DFT results

DFT (PBE) predicts that Al substituting for Zn in CdZnTe2 in P3m1 (1 in 9) has a substitution energy of 0.80 eV. DFT (PBEsol) predicts that a Pt atom occupying a Co lattice site (Pt_Co) in cubic HfCo2 in No. 227 (1-in-16 replacement) has a substitution energy of -0.81 eV. DFT-LDA gives a Ga atom occupying a Sn lattice site (Ga_Sn) in trigonal SnSi3C4 in No. 156 ((0001) biaxial strain ε∥ = +1.5% (ordered-cell indexing), 1 of 4 sublattice sites) (remark: doubtful: it includes the strain energy of another functional's geometry) a substitution energy of -0.39 eV. r2SCAN+rVV10 gives a S atom occupying a Se lattice site (S_Se) (next to 6 Sb) in rhombohedral GeSb2Se4 in No. 160 (1-in-16 replacement) (remark: doubtful: it includes the strain energy of another functional's geometry) a substitution energy of -0.07 eV. DFT (PBEsol) predicts that an As substitutional (As_Si) (site 1 of 2) in R8 elemental silicon in No. 148 (1-in-32 replacement) (remark: doubtful) has a substitution energy of 0.39 eV. SevenNet-l3i5 (machine-learned potential) gives a Cr atom occupying a Co lattice site (Cr_Co) in stannite copper cobalt tin sulphide (1-in-4 replacement) a substitution energy of -0.27 eV. SevenNet-0+D3(BJ) (machine-learned potential) gives Cl substituting for Se in HfSSe in P3m1 (1 in 9) a substitution energy of -0.89 eV. DFT (PBEsol) predicts that a S atom occupying a Cl lattice site (S_Cl) (site 2 of 2) in trigonal Mg4AsCl5 in No. 157 (1-in-15 replacement) has a substitution energy of 2.27 eV.